* fluorine-terminated rutile SnO2(110), terminal F 4.7 nm⁻², bridging F 4.7 nm⁻², etch step *SnF2 + HCl(g) → *SnF2-Cl + H (on 1 O) (HCl splitting its H-Cl bond), at a site with one Sn that starts bonded to O at 2.02, O at 2.02, O at 2.03, O at 2.03, F at 2.08 and F at 2.08 Å, 1.29 nm² cell: r2SCAN+rVV10 (remark: sensitive to the slab's thickness; charges from the smooth valence density) net Bader charge on the atoms originating from the gas at the transition state 0.13 e, summed Bader partial charge of the atoms supplied by the gas (after reaction, before product desorption) 0.23 e
* (101) face of low cristobalite (SiO2) bearing 4.9 Cl atoms per nm², etch step (*O)3SiCl + Cl2(g) → (*O)2SiCl2 + *OCl (Cl2 breaking the Si-O back bond), 1.63 nm² cell: r2SCAN+rVV10 (remark: charges from the smooth valence density) net Bader charge on the atoms originating from the gas at the transition state -0.41 e, summed Bader partial charge of the atoms supplied by the gas (after reaction, before product desorption) -0.53 e
* bare a-InGaZnO4, reaction ZrCl4 → ZrCl3* + Cl* (dissociative adsorption), 1.16 nm² cell: r2SCAN+rVV10 (remark: one patch of a glass that a learned potential made; charges from the smooth valence density) net Bader charge on the gas-derived atoms at the transition state 0.01 e, total Bader charge of the incoming gas-phase atoms with the products adsorbed 0.04 e
* MoS2 monolayer missing one top S in every 16, etch step CH3Cl(g) → CH3 (near the surface, with no covalent bond to it) + Cl (on 3 Mo) (CH3Cl breaking its C-Cl bond), 1.40 nm² cell: r2SCAN+rVV10 (remark: charges from the smooth valence density) net Bader charge on the atoms originating from the gas at the transition state -0.33 e, summed Bader partial charge of the atoms supplied by the gas (after reaction, before product desorption) -0.52 e